Compound, Space group, System, Functional, Remark, Result
Zr4Co3Rh3Ni6, "Fmmm, #69", -, PBEsol, -, density of states within about 0.4 eV of the Fermi level 0.895 states/eV per atom; spin polarisation near the Fermi level -33.68 %; largest spin moment on one atom 0.974 μB; energy of mixing from Zr2Rh3Ni3 and Zr2Co3Ni3 in the Pmmm structure 11.13 meV/atom
TaPt3Se8, "P-3m1, #164", "S-on-Se substitution (site 2 of 4), 1 out of 24", r2SCAN+D3(BJ), -, density of states within about 0.4 eV of the Fermi level 0.222 states/eV per atom
Fe18ReGe17, "P-62m, #189", -, PBEsol, -, density of states within about 0.4 eV of the Fermi level 0.864 states/eV per atom; spin polarisation near the Fermi level -45.44 %; largest spin moment on one atom 1.448 μB
SnGe4C, "Cm, #8", -, HSEsol, -, density of states within about 0.4 eV of the Fermi level 0.084 states/eV per atom
Mg2Au4AgZn, "P4/mmm, #123", "Cu-on-Mg substitution (14-fold site), 1 out of 8", r2SCAN, -, density of states within about 0.4 eV of the Fermi level 0.270 states/eV per atom
Pt2Sn3, P63/mmc, "Ag substituting for Pt, 8.33% Ag", r2SCAN-L, -, density of states within about 0.4 eV of the Fermi level 0.319 states/eV per atom
La2YRh4Sb3, P-4m2, "neutral Rh vacancy (site 2 of 3), 30-atom cell", HSE06, -, density of states within about 0.4 eV of the Fermi level 0.509 states/eV per atom
Fe6GaGe, "P-6m2, #187", -, r2SCAN, -, density of states within about 0.4 eV of the Fermi level 0.541 states/eV per atom; spin polarisation near the Fermi level -30.14 %; largest spin moment on one atom 2.478 μB
Ni2ZnAl2, "P4/mbm, #127", "Li-on-Zn substitution, doped with 25% lithium", r2SCAN, -, density of states within about 0.4 eV of the Fermi level 0.305 states/eV per atom
Ti5Se8, "C2/m, #12", "S-on-Se substitution (site 3 of 3), 1 out of 16", r2SCAN, -, density of states within about 0.4 eV of the Fermi level 0.648 states/eV per atom
ordered Hf2Zr1.5Ti1.5Rh, "R-3m, #166", -, SOGGA, -, density of states within about 0.4 eV of the Fermi level 1.121 states/eV per atom
ScHf2Si2, P4/mbm, -, N12-SX, -, density of states within about 0.4 eV of the Fermi level 0.572 states/eV per atom
HfRu2FeC, "P2/m, #10", "Nb-on-Hf substitution, 1 out of 6", HSE06, -, density of states within about 0.4 eV of the Fermi level 0.245 states/eV per atom
TiCoSi, "P-62m, #189", "Au-on-Si substitution (next to 6 Co and 3 Ti), doped with 16.7% gold", OFR2, "doubtful: the average over energy may be far from the value at the Fermi level itself, and can even change the other way", density of states within about 0.4 eV of the Fermi level 0.747 states/eV per atom
YMnPt6, "P4/mmm, #123", "Zn-on-Pt substitution (next to 4 Mn and 8 Pt), 1 out of 24", r2SCAN+rVV10, -, density of states within about 0.4 eV of the Fermi level 0.620 states/eV per atom; spin polarisation near the Fermi level 6.97 %; largest spin moment on one atom 4.213 μB
ScRhAu2, "I-4m2, #119", -, vdW-DF3-opt2, -, density of states within about 0.4 eV of the Fermi level 0.477 states/eV per atom